DFT results

amorphous In-Ga-Zn-O (In:Ga:Zn = 2:3:1), In atom (bonded to 5 O; to 6 O without the defect; 2.46 Å from the defect) at interstitial H (charge -1; as H on metal; nearest metals In at 1.8 Å, Ga at 1.9 Å, In at 2.5 Å, Zn at 2.6 Å and In at 3.2 Å) by r2SCAN (remark: not checked against measurements; a learned potential made the glass; usually not the lowest form at this charge; without the cell's charged background, about 0.2 eV higher per unit of positive charge; with the core hole its sign may differ) → initial-state In 1s binding energy relative to the average for indium in the defect-free film -0.02 eV, initial-state In 1s core-level shift (CLS) from the same atom's binding energy in the pristine structure 0.12 eV
short-circuited Mo(110)/Hf0.5Zr0.5O2(001)/Mo(110) capacitor with a polar Pca2_1 film, 8 cation planes thick, ordered alloy, bcc Mo strained to fit the film, single domain, polarization counted from cubic fluorite, with Ge in place of all the outermost cations at its top interface, polarized away from the top interface, at the interface that the polarization points toward by r2SCAN+rVV10 (remark: not checked against measurements; an interface reacted; the film became distorted at an interface; the film reconstructed here) → interlayer spacing between the last cation layer of the film and the first electrode layer 2.62 angstrom, buckling of the interfacial electrode plane 0.32 angstrom, area-normalized Bader charge of the adjacent half-electrode 0.58 e/nm², average net Bader charge of the outermost O in the film -1.26 e, maximum protrusion of film oxygen beyond the film's outermost cations 1.10 angstrom
MgO (Fm-3m), sodium replacing magnesium neighboring a magnesium-site vacancy, charge 0, spin 3/2, about Cs symmetry, nucleus: Mg with 6 O at 2.00 to 2.22 Å, 4.7 Å from the atom with the most spin by HSE06 (remark: the isotropic part lacks core polarization) → magnesium-25 hyperfine interaction along the principal axis of weakest coupling 1.37 MHz, ²⁵Mg principal hyperfine coupling constant of intermediate magnitude 2.22 MHz, principal value of A(²⁵Mg) with the greatest magnitude 2.23 MHz
amorphous indium zinc oxide with an atomic In:Zn ratio of 1:5, O atom (bonded to 1 In and 3 Zn; 3.15 Å from the defect) at an O vacancy (charge +2; the missing O was bonded to 4 Zn; nearest metals Zn at 2.0 Å, Zn at 2.1 Å, Zn at 2.3 Å, Zn at 2.5 Å and Zn at 3.3 Å) by r2SCAN (remark: not checked against measurements; a learned potential made the glass; includes a lasting rearrangement of the glass; without the cell's charged background, about 0.2 eV higher per unit of positive charge; with the core hole its sign may differ) → initial-state O 1s binding energy relative to the average for oxygen in the defect-free film -0.04 eV, initial-state O 1s core-level shift (CLS) from the same atom's binding energy in the pristine structure 0.04 eV
reaction Ir(EtCp)(cod)* → Ir(cyclo[CCH2CH2CHCHCH2CH2CH])(EtCp)* + H* on Ir(211) precovered with 7.7 O per nm², 1.82 nm² cell, cod: 1,5-cyclooctadiene by rev-vdW-DF2 (remark: this method missed its lab check on clean surfaces' barriers; the barrier may be too high, as the path starts above the reactants' lowest state; the clean surface was searched harder than the layer; it binds differently on the clean surface) → ΔΔE_TS (covered − clean, each vs. gas phase) 3.85 eV
perovskite BaZrO3 with 1 substitutional Ca_Zr and 1 V_O in 8 formula units, lowest in energy of the configurations tested, no applied stress, space group Pm by PBEsol (remark: not checked against measurements) → minimum Γ-point optical phonon wavenumber (39-atom cell, without LO/TO splitting) 40 cm-1, highest zone-centre optical phonon frequency in the 39-atom cell without LO-TO splitting 794 cm-1
Au (Fm-3m), substitutional copper impurity by PBEsol on r2SCAN geometries (remark: not checked against measurements) → heat of solution of Cu from bulk copper 0.01 eV
amorphous In-Ga-Zn-O (In:Ga:Zn = 1:4:1), Zn atom (bonded to 5 O; to 4 O without the defect; 2.61 Å from the defect) at an O vacancy (charge +2; the missing O was bonded to 1 Ga and 2 Zn; nearest metals Ga at 2.2 Å, Zn at 2.4 Å, Zn at 2.6 Å, Ga at 3.2 Å and Ga at 3.5 Å) by HSE06 on r2SCAN geometries (remark: such values missed their lab check; a learned potential made the glass; includes a lasting rearrangement of the glass) → zinc-67 quadrupolar coupling C_Q -34.5 MHz